{"formula": "hydroxylated α-Al2O3(0001) slab carrying 15.3 bridging OH groups per square nanometer of surface", "case": "Cl atom (in BCl; bonded to B) of the adsorbed product of the step O-H* + O-BCl2* → (O)2BCl* + HCl (earlier: BCl3 binds at O-H and loses Cl as HCl), coverage 0.73 per nm²", "xc": "r2SCAN+rVV10", "remark": "the product may have lower forms", "length of the Cl–B bond [Å]": 1.79, "vertical distance above the highest heavy atom of the adsorbate-free surface [Å]": 2.5}
{"formula": "TiSi2", "sg": "Fddd", "case": "0.2 at.% excess Ti, with a the shortest axis and c the longest", "xc": "r2SCAN + transition-state theory with r2SCAN vibrations", "remark": "this method missed its lab check on diffusion in compounds; leaves out a mechanism that could be faster; a lower path may exist", "Arrhenius activation energy of the c-axis mass-transport diffusion coefficient of Si (not the tracer coefficient) at 300 °C [eV]": 2.43, "log10 D_Si (cm²/s) at 100 °C, ∥ c, net transport, not tracer": -34.4, "log10 D_Si (cm²/s) at 300 °C, ∥ c, net transport, not tracer": -22.9, "log10 D_Si (cm²/s) at 400 °C, ∥ c, net transport, not tracer": -19.8, "D_0 of Si for net transport (not tracer), ∥ c [cm²/s]": 0.03, "c-axis diffusion activation volume of Si for net transport, not tracer diffusion [atomic volumes]": 0.96}
{"formula": "tungsten trioxide (WO3)", "sg": "P21/c", "case": "Al-on-W substitution", "xc": "DFT-HSE06", "remark": "this charge state isn't settled", "r_min(Al–O), charge state q = +3 [Å]": 1.73, "distance of the Al atom from the lattice site, charge +3 [Å]": 0.80, "r_min(Al–O), charge state q = +2 [Å]": 1.72, "distance of the Al atom from the lattice site, charge +2 [Å]": 0.81, "r_min(Al–O), charge state q = +1 [Å]": 1.75, "distance of the Al atom from the lattice site, charge +1 [Å]": 0.68}
{"formula": "o-hafnium oxide", "sg": "Pca21", "case": "Al-on-Hf substitution, charge 0, spin 1/2, about C1 symmetry, nucleus: O with 1 Al at 1.98 Å and 2 Hf at 2.04 to 2.15 Å, 2.45 Å from the atom with the most spin", "xc": "DFT-HSE06", "remark": "a lower, rearranged state exists; the electron may be partly the host's own", "PAW-sphere p spin population of the atom [electrons]": 0.092}
{"formula": "CNC(CH₃)NC* → CH₃CNC* + CN* on Rh(111)", "xc": "optB88-vdW//rev-vdW-DF2", "remark": "the same calculation in rev-vdW-DF2 missed its lab check", "intrinsic activation energy of the surface step, from the adsorbed reactant [eV]": 1.88}
{"formula": "cyclo-CCCH2CH2CH(O)CH adsorption structure on W(110)", "xc": "rev-vdW-DF2", "Bader charge on the adsorbate (net) [e]": -1.95, "adsorption-induced work function shift Δφ for a surface area of 1.14 nm² per adsorbate [eV]": -0.73, "upper end of the adsorbate's harmonic vibrational spectrum [cm^-1]": 3040}
{"formula": "surface reaction BH2N(C(CH3)(NCH3))(CH3)(ads) → Me-amd(ads) + BH2(ads) on Ru(10-15)", "case": "Me-amd: N,N'-dimethylacetamidinate", "xc": "RPBE//rev-vdW-DF2", "remark": "not checked against measurements", "reaction energy relative to isolated adsorbed species, without coadsorbate interactions [eV]": -0.69}
{"formula": "rutile-structured TiO2 with 2 aluminum substituted for titanium and 1 missing oxygen atom per 16 formula units", "case": "lowest arrangement found, (100) film at +2% biaxial strain, space group P1", "xc": "r2SCAN+rVV10", "remark": "not checked against measurements; the rutile cell can't hold a distortion that may lower it", "mean bond distance around Al [Å]": 1.916, "shortest nearest-neighbour bond length at Al sites [Å]": 1.886, "effective coordination number of Al": 6, "max. Al displacement from ideal site [Å]": 0.07, "mean bond distance around Ti [Å]": 1.943, "shortest nearest-neighbour bond length at Ti sites [Å]": 1.760}
{"formula": "non-polar orthorhombic HfO2 (space group Pbcn) doped with 9.38 cat.% Ce", "case": "stress-free, one quasi-random Hf29Ce3O64 cell", "xc": "HSE06 on r2SCAN+rVV10 geometries", "remark": "not checked against measurements", "relative energy (polar Pca2_1 phase = 0) [meV per formula unit]": -1.6}
{"formula": "amorphous Si3N4 with 4.3×10¹⁴ cm⁻² NH2 and 4.3×10¹⁴ cm⁻² NH", "case": "reaction CoCp(CO)2 → CoC7H5O2* (in which the surface's Si-N bond parts; CoCp(CO)2 = dicarbonyl(cyclopentadienyl)cobalt), 1.16 nm² cell", "xc": "rev-vdW-DF2//r2SCAN+rVV10", "remark": "not checked against measurements; its edge-sharing tetrahedra may be unusually reactive; one patch of a glass that a learned potential made; the slab has a lower form", "ΔE, separated reactants → adsorbed products, annealed surface [eV]": -0.64}
{"formula": "O vacancy in the vicinity of the a-HfO2/a-La2O3 interface", "case": "0.5 Å into the amorphous La2O3 from interface 1, total charge +1, reaction: H in the O vacancy → the vacancy + H on a nearby anion", "xc": "DFT-r2SCAN", "remark": "one path at one site in one model; may include a change elsewhere in the stack; a lower spin state wasn't relaxed; only H's modes are counted, with one too many at the saddle; not checked against measurements", "ZPE correction to E_a,fwd with ordinary hydrogen (protium) [eV]": 0.007, "zero-point energy correction to the forward activation energy, with deuterium [eV]": 0.005, "ZPE correction to the reverse activation energy (H) [eV]": -0.124, "ΔZPE of the reverse barrier with deuterium [eV]": -0.087, "reaction-energy shift from zero-point motion for ¹H [eV]": 0.131, "ΔZPE of reaction for D [eV]": 0.093}
{"formula": "L10 TiAl(111) under a thin melt-quenched Al2O3 layer", "case": "layer of 49 atoms per nm², mean of 2 samples, 111 Å² surface cell", "xc": "PBEsol + Boltzmann transport", "remark": "the same calculation in r2SCAN missed its lab check on pure metals; a learned potential made the layer", "1 - p (0 for a specular surface)": 0.905, "surface-scattering contribution to the resistivity–thickness product per surface, thick-film limit, averaged over current directions [μΩ cm nm]": 16.07, "surface-scattering contribution to the resistivity–thickness product per surface, thick-film limit, current along [1-10] [μΩ cm nm]": 11.74, "surface-scattering contribution to the resistivity–thickness product per surface, thick-film limit, current along [11-2] [μΩ cm nm]": 20.40}
{"formula": "La3 Pt4 Zn4", "sg": "Immm", "case": "r2SCAN structure, axes a < b < c", "xc": "r2SCAN + Boltzmann transport with a constant mean free path", "remark": "this method missed its lab check; the mean Hall coefficient's sign depends on the scattering that is assumed; the bands' parts of the mean Hall coefficient nearly cancel, so unequal scattering could change even its sign; so anisotropic that a polycrystal's value can lie far from the mean", "ordinary low-field Hall coefficient R_H for B ∥ a at 295 K (negative for electrons) [×10⁻¹⁰ m³/C]": 2.87, "weak-field ordinary Hall coefficient at 295 K with the magnetic field along the b axis [×10⁻¹⁰ m³/C]": -1.61, "low-field ordinary Hall coefficient R_H at 295 K for B ∥ c [×10⁻¹⁰ m³/C]": -1.94, "direction-averaged ordinary low-field Hall coefficient R_H at 295 K (negative for electrons) [×10⁻¹⁰ m³/C]": -0.227}
{"formula": "InGaZnO4 (amorphous, low density, 5.53 g/cm³)", "case": "O atom (bonded to 1 In and 2 Ga; to 2 In and 2 Ga without the defect; 2.56 Å from the defect) at an O vacancy holding two H (charge 0; as two H on metals; the missing O was bonded to 2 In, 1 Ga and 1 Zn; nearest metals Ga at 1.7 Å, Zn at 2.1 Å, In at 2.5 Å, In at 2.8 Å and Ga at 2.9 Å)", "xc": "DFT-r2SCAN", "remark": "such values missed their lab check; a learned potential made the glass", "¹⁷O C_Q [MHz]": -3.00, "quadrupolar asymmetry": 0.57}
{"formula": "R3m InGaZnO4 with 25% of the In atoms replaced by Tl (3.1×10²¹ cm⁻³)", "case": "crystal with Ga and Zn in separate layers, periodic array of neutral dopants, at the undoped r2SCAN lattice, no spin-orbit coupling", "xc": "LAK on r2SCAN geometries", "remark": "not checked against measurements", "number of free carriers per dopant atom in the host bands": 0.00}
{"formula": "aqueous [Cd(H2PO4)(H2O)5]⁺", "case": "octahedral, singlet, ligand bound by 1 phosphoryl O, protonated at phosphoryl O ×2; ligand, in any protonation state: phosphate", "xc": "ωB97M-V/SMD//B3LYP-D4 with no outer waters", "Cd IAO atomic charge [e]": 1.59, "IAO charge on the H2PO4 ligand [e]": -0.80, "mean IAO charge of the aqua ligands [e]": 0.04, "highest IAO charge on any H atom [e]": 0.437}